DFT results

Q: What does G0W0@r²SCAN (with r²SCAN's spin-orbit coupling added) give for tungsten sulfoselenide (P-6m2, no. 187)?
A: The computed minimum direct band gap (G0W0+SOC) is 1.11 eV and the computed G₀W₀+SOC gap difference Eg(direct) − Eg(fundamental) is 0.00 eV.

Task: estimate the G0W0@r²SCAN (with r²SCAN's spin-orbit coupling added) result for Zn5In2Te8 (zinc indium telluride) (I-4m2, no. 119).
Answer: computed minimum direct band gap (G0W0+SOC) 1.51 eV and computed G₀W₀+SOC gap difference Eg(direct) − Eg(fundamental) 0.00 eV

Task: estimate the G0W0@r²SCAN (with r²SCAN's spin-orbit coupling added) result for Mg2Nb2O7 (magnesium niobium oxide) (P21/c, no. 14).
Answer: computed minimum direct band gap (G0W0+SOC) 5.30 eV and computed G₀W₀+SOC gap difference Eg(direct) − Eg(fundamental) 0.07 eV

Q: What does G0W0@r²SCAN (with r²SCAN's spin-orbit coupling added) give for Mg2HgTe2Se (Cmc21)?
A: The computed minimum direct band gap (G0W0+SOC) is 2.43 eV and the computed G₀W₀+SOC gap difference Eg(direct) − Eg(fundamental) is 0.00 eV.

Task: estimate the G0W0@r²SCAN (with r²SCAN's spin-orbit coupling added) result for AgCdGaTe3 (silver cadmium gallium telluride) (I-42d, no. 122).
Answer: computed minimum direct band gap (G0W0+SOC) 1.12 eV and computed G₀W₀+SOC gap difference Eg(direct) − Eg(fundamental) 0.00 eV

Task: estimate the G0W0@r²SCAN (with r²SCAN's spin-orbit coupling added) result for AuSeO3 (P-1, no. 2).
Answer: computed minimum direct band gap (G0W0+SOC) 2.75 eV and computed G₀W₀+SOC gap difference Eg(direct) − Eg(fundamental) 0.09 eV

Q: What does G0W0@r²SCAN (with r²SCAN's spin-orbit coupling added) give for Ca4SnS5 (calcium tin sulfide) (I4/mmm, no. 139)?
A: The computed minimum direct band gap (G0W0+SOC) is 0.91 eV and the computed G₀W₀+SOC gap difference Eg(direct) − Eg(fundamental) is 0.00 eV.

Task: estimate the G0W0@r²SCAN (with r²SCAN's spin-orbit coupling added) result for CaLu2Te4 (calcium lutetium telluride) (P2/m, no. 10).
Answer: computed minimum direct band gap (G0W0+SOC) 1.47 eV and computed G₀W₀+SOC gap difference Eg(direct) − Eg(fundamental) 0.00 eV